Calculations on the (110) surface of iron titanium sulfide (FeTi2S4) in C2/m, monoclinic (9.5 Å thick) with PET-OMat-S (machine-learned potential) yield a surface energy σ of 0.70 J/m2. Calculations on the (110) surface of NbP in I41md (5.9 Å film) with r²SCAN+rVV10 (remark: doubtful: it includes the strain energy of another functional's geometry) yield a surface energy σ of 2.47 J/m2. With PBE+D3, we obtain for the (11-20) surface of akimotoite (magnesium metasilicate) in R-3, rhombohedral (7.1 Å thick) (remark: doubtful: it includes the strain energy of another functional's geometry) a surface energy σ of 1.86 J/m2. Calculations on the (110) surface of V2MoRu intermetallic in Fm-3m, cubic (6.4 Å thick) with GGA-PBEsol yield a surface energy σ of 3.14 J/m2. With GGA-PBE, we obtain for the (001) surface of gallium bismide (GaBi) in P4/nmm, tetragonal (14.1 Å thick) (remark: doubtful: it includes the strain energy of another functional's geometry) a surface energy σ of 0.12 J/m2. With GGA-PBEsol, we obtain for the (110) surface of RhPt intermetallic in P4/mmm, tetragonal (5.8 Å thick) a surface energy σ of 2.44 J/m2. With r2SCAN meta-GGA, we obtain for the (100) surface of WMoN2 in Imm2 (5.7 Å film) (remark: doubtful: it includes the strain energy of another functional's geometry) a surface energy σ of 1.94 J/m2. With r2SCAN meta-GGA, we obtain for the (010) surface of BAlN2 in Pmn2_1, orthorhombic (5.0 Å thick) (remark: doubtful: it includes the strain energy of another functional's geometry) a surface energy σ of 6.09 J/m2. Calculations on the (110) surface of magnesium metavanadate (MgV2O6) in C2/m, monoclinic (6.5 Å thick) with GGA-PBE (remark: doubtful: it includes the strain energy of another functional's geometry) yield a surface energy σ of 0.38 J/m2. Calculations on the (110) surface of tungsten molybdenum silicide (WMoSi4) in P4/mmm, tetragonal (4.5 Å thick) with DFT-LDA yield a surface energy σ of 2.49 J/m2. Calculations on the (110) surface of iridium (Ir) (8.2 Å thick) with DFT-LDA (remark: doubtful: it includes the strain energy of another functional's geometry) yield a surface energy σ of 3.45 J/m2. Calculations on the (0001) surface of hcp elemental rhodium in P6_3/mmc, hexagonal (6.5 Å thick) with MEAM (force field) yield a surface energy σ of 2.53 J/m2. Calculations on the (0001) surface of α-titanium (6.9 Å thick) with GGA-PBE (remark: doubtful: it includes the strain energy of another functional's geometry) yield a surface energy σ of 2.03 J/m2. Experimentally, Ti (P63/mmc) has a mean surface energy of 1.7 J/m². With GGA-PBEsol, we obtain for the (110) surface of Li2PdAl in F-43m (4.3 Å film) (remark: doubtful: it includes the strain energy of another functional's geometry) a surface energy σ of 0.93 J/m2. Calculations on the (100) surface of calcium copper silicide (CaCu2Si2) in I4/mmm, tetragonal (4.1 Å thick) with DFT-LDA (remark: doubtful: it includes the strain energy of another functional's geometry) yield a surface energy σ of 1.39 J/m2. With PET-MAD-S 1.6 (machine-learned potential), we obtain for the (11-20) surface of HgZnSeTe in P3m1 (10.8 Å film) a surface energy σ of 0.24 J/m2. With GGA-PBEsol, we obtain for the (100) surface of MnP-type NiSi in Pnma (12.7 Å film) a surface energy σ of 2.44 J/m2. With PW91, we obtain for the (110) surface of AuSn3 intermetallic in P4/mmm, tetragonal (8.4 Å thick) (remark: doubtful: it includes the strain energy of another functional's geometry) a surface energy σ of 0.38 J/m2. Calculations on the (110) surface of antifluorite Li2S in Fm-3m (6.1 Å film) with PET-OMAD-S (machine-learned potential) yield a surface energy σ of 0.58 J/m2. Calculations on the (110) surface of L21 MnAu2Al (9.0 Å thick) with DFT-LDA (remark: doubtful: it includes the strain energy of another functional's geometry) yield a surface energy σ of 1.63 J/m2. With SCAN, we obtain for the (010) surface of cotunnite-type CaH2 in Pnma (3.5 Å film) (remark: doubtful: it includes the strain energy of another functional's geometry) a surface energy σ of 0.65 J/m2. With SevenNet-l3i5 (machine-learned potential), we obtain for the (11-20) surface of gallium indium antimonide (GaInSb2) in P3m1, trigonal (9.1 Å thick) a surface energy σ of 0.30 J/m2. With GGA-PBE, we obtain for the (100) surface of GeTiO4 in Cmmm, orthorhombic (16.2 Å thick) a surface energy σ of 0.51 J/m2. Calculations on the (11-20) surface of Al2AsSb in P3m1, trigonal (4.2 Å thick) with GGA-PBE yield a surface energy σ of 0.44 J/m2.